orthorhombic OsSm3 (space group Pnma) / r²SCAN / optical reflectivity R at 450 nm 57 % / optical reflectivity R at 550 nm 54 % / optical reflectivity R at 633 nm 54 % / optical reflectivity R at 650 nm 54 %
tetragonal Zn2Ir2Co2TaZr (space group P-4m2) / r²SCAN / DOS at EF 0.28 per eV per atom
monoclinic NpEuO4 (space group C2/c) / r²SCAN / magnetisation μ0M 1.15 T
cubic AcS (space group Fm-3m) / r2SCAN+rVV10 / DOS at EF 0.53 per eV per atom